First-principles data

rock-salt yttrium mononitride, arsenic at the nitrogen position (As_N), substituted fraction x = 1/27 by DD-RSH-CAM -> calculated widest gap near the Fermi level 0.857 eV, calculated gap between filled and empty levels 0.857 eV [expt.: undoped YN (Fm-3m): band gap = 1.5 eV]
Ir₂RuSi₂ (space group P-3m1), (11-20) surface plane, 11.9 Å thick film by HSE06 hybrid DFT -> calculated band gap 0.00 eV
PtFeNb₁₄ (space group P4/mmm), neutral niobium vacancy (V_Nb) (site 2 of 5), cell size N_atoms = 32 by DFT (PBEsol) -> density of states within about 0.4 eV of the Fermi level 0.932 states/eV per atom, spin polarisation near the Fermi level 1.78 %, net spin moment of the cell 1.181 μB, largest spin moment on one atom 0.855 μB
Cs4Se2TeS3 (space group P1) by r2SCAN meta-GGA -> mean electron effective mass 0.59 electron masses